Computed values

Crystal & Case & Theory & Remark & Shortest O(adsorbate)-Mg(surface) bond length [Å] & Shortest C(adsorbate)-O(surface) bond length [Å] & Largest C-O bond length change upon adsorption [Å] & Largest C-H bond length change upon adsorption [Å] & Largest O-H bond length change upon adsorption [Å] \\
\hline
HCOOH on the bare MgO(100) surface & coverage 0.71 per nm², intact & r2SCAN+rVV10 & at best metastable, as a reacted form is lower in r2SCAN+rVV10 & 2.03 & 1.49 & 0.158 & 0.012 & -0.005 \\